DFT results

Heusler InLuPd₂, r2SCAN-relaxed structure
functional: PBEsol + Boltzmann transport with a constant relaxation time
remark: the same calculation in r2SCAN missed its lab check on Hall coefficients for a constant mean free path; the mean Hall coefficient's sign depends on the scattering that is assumed
ordinary R_H at 295 K (low-field limit, negative if electron-like): 0.001 ×10⁻¹⁰ m³/C